low-density a-InGaZnO4 (ρ = 5.24 g/cm³), In atom (neighbours O at 2.11, 2.13, 2.19, 2.41 and 2.41 Å; H at 1.92 Å; nearest metal Ga at 2.97 Å; 1.92 Å from the defect) at an O vacancy holding two H (charge 0; as two H on metals; the missing O was bonded to 2 In and 2 Zn; nearest metals Zn at 2.1 Å, In at 2.2 Å, Zn at 2.6 Å, In at 3.2 Å and Ga at 3.4 Å)
functional: r2SCAN
remark: not checked against measurements; a learned potential made the glass; includes a lasting rearrangement of the glass; with the core hole its sign may differ
initial-state In 1s core-level binding energy shift relative to the In average in the defect-free film: 0.70 eV
initial-state In 1s core-level shift (CLS) from the same atom's binding energy in the pristine structure: 0.17 eV